DFT results

PBEsol predicts that the band of the Si-C stretch of CH3 bonded to Si (mixed with the motion of the slab's own bonds; 4 modes per cell) on amorphous SiO2 with 4.1 Si-CH3 per nm² (1.5 nm² cell) (remark: not checked against measurements; one small patch, and a learned potential made the glass; less sure, as it couples to atoms that were held; rough, from few k-points) has an IR band intensity per simulation cell (sum over both field directions parallel to the surface) of 240 km/mol.
PBEsol gives the band of the twist of BH2 bonded to Ge and Si (mixed with the Ge-B stretch of BH2 bonded to Ge and Si; the higher in wavenumber of 2 such; one mode per cell) at the reacting site after the step BH3(g) + H* → BH2* + H2(g) (at a surface Ge atom next to Si) on H-passivated Si(001)-2×1 (2.4 nm² cell) (remark: not checked against measurements; the product may have lower forms) an absolute IR intensity A per cell (E-field perpendicular to the surface) of 0.3 km/mol.
PBEsol predicts that the band of the antisymmetric C-H stretch of CH3 bonded to Si (6 modes per cell) at the reacting site after the step O-H* + SiMe3Cl → O-SiMe3* + HCl on hydroxylated monoclinic HfO2(-111), with 2.3 terminal OH and 2.3 bridging OH per nm² (1.3 nm² cell) (remark: not checked against measurements; the product may have lower forms) has an absolute IR intensity A per cell (E-field perpendicular to the surface) of 10 km/mol.
rev-vdW-DF2 predicts that the band of the rock of CH3 bonded to C (mixed with the rock of CH3 bonded to N; C-C stretch of CH3 bonded to C; the highest in wavenumber of 3 such; 2 modes per cell) at the reacting site after the step N-H* + Hf(NEtMe)4 → N-Hf(NEtMe)3* + HNEtMe on β-Si3N4(0001) with 6.0 NH2 and 6.0 NH per nm² (1.5 nm² cell) (remark: not checked against measurements; the product may have lower forms) has an absolute IR intensity A per cell (E-field perpendicular to the surface) of 0.6 km/mol.
rev-vdW-DF2 gives the band of the rock of CH3 bonded to N (the lower in wavenumber of 2 such; 3 modes per cell) at the reacting site after the step O-H* + Hf(NEtMe)4 → O-Hf(NEtMe)3* + HNEtMe on Ge(100)-2×1 saturated with one OH and one H per dimer (OH groups aligned on one side of the row) (1.3 nm² cell) (remark: not checked against measurements; the product may have lower forms) an absolute IR intensity A per cell (E-field perpendicular to the surface) of 0.8 km/mol.
PBEsol gives the band of the B-Cl stretch of Cl bonded to B and Ru (mixed with the Ru-B stretch of B bonded to two Cl and three Ru; one mode per cell) at the reacting site after the step BCl3 → BCl2* + Cl* on uncovered (0001) face of ruthenium (1.0 nm² cell) (remark: not checked against measurements; the product may have lower forms) an absolute IR intensity A per cell (E-field perpendicular to the surface) of 26 km/mol.
r2SCAN+rVV10 gives the band of the O-H stretch of weakly hydrogen-bonded OH bonded to three Mg (3 modes per cell) at the reacting site after the step O-H* + HfCl4 → O-HfCl3* + HCl on hydroxylated MgO(111), with 13.1 bridging OH per nm² (0.9 nm² cell) (remark: not checked against measurements; the product may have lower forms) an absolute IR intensity A per cell (E-field perpendicular to the surface) of 260 km/mol.
PBEsol predicts that the band of the skeletal bend at CH bonded to two C (mixed with the skeletal bend at C bonded to three C; one mode per cell) at the reacting site after the step O-H* + Hf(MeCp)2Me(OMe) → O-Hf(MeCp)2(OMe)* + CH4 on hydroxyl-covered (0001) face of alpha-Al2O3 with 15.3 bridged OH groups/nm² (1.4 nm² cell) (remark: not checked against measurements; the product may have lower forms; rough, from few k-points) has an IR band intensity per simulation cell (sum over both field directions parallel to the surface) of 0.1 km/mol.
PBEsol gives the band of the N-H stretch of weakly hydrogen-bonded NH bonded to three Al (one mode per cell) at the reacting site after the step N-H* + SiMe3(NMe2) → N-SiMe3* + HNMe2 on AlN(10-10), with one NH2 on each top Al and one H on each top N (0.9 nm² cell) (remark: not checked against measurements; the product may have lower forms; rough, from few k-points) an IR band intensity per simulation cell (sum over both field directions parallel to the surface) of 130 km/mol.